First-principles data

Calculations on one impact of a neutral 25 eV Br atom on Si(100)-(2×1), with one Br on each dimer atom (incident along the normal, on a line that passes 0.93 Å from Br 2.1 Å above the top and 0.70 Å from Si at the top, slab at 0 K, depths below the host's highest atom, negative above it) with r²SCAN molecular dynamics (remark: one trajectory, not a mean) yield a kinetic energy of the projectile (at 45.9 fs) of 9.51 eV, a kinetic energy of the projectile (at 58.8 fs) of 9.44 eV, a kinetic energy of the projectile (at 124.1 fs) of 1.82 eV, a kinetic energy of the projectile (at 268.8 fs) of 2.30 eV, a kinetic energy of the projectile (at 367.8 fs) of 0.99 eV and a kinetic energy of the projectile (at 535.8 fs) of 0.80 eV.